First-principles data

| formula | symmetry | case | functional | remark | isotropic ¹³C hyperfine coupling a [MHz] | axial ¹³C hyperfine coupling b (A∥ = a + 2b) [MHz] | net spin on the atom (in its Voronoi cell) [electrons] |
|---|---|---|---|---|---|---|---|
| 4H-SiC | P63mc | interstitial Ti, 4H polytype, charge +2, spin 1, about C3v symmetry, nucleus: C with 4 Si at 1.88 to 1.89 Å, 4.81 Å from the atom with the most spin, mean of 6 alike | PBEsol on HSE06 geometries | - | 3.53 | 0.29 | 0.007 |
| C | Fd-3m | B on C's site next to a vacancy of C, charge 0, spin 1/2, about Cs symmetry, nucleus: C with 4 C at 1.54 to 1.56 Å, 2.44 Å from the atom with the most spin, mean of 2 alike, the higher in isotropic coupling's size of 2 such | DD-PBE0 on HSE06 geometries | may be spin-contaminated | 23.3 | 3.70 | 0.028 |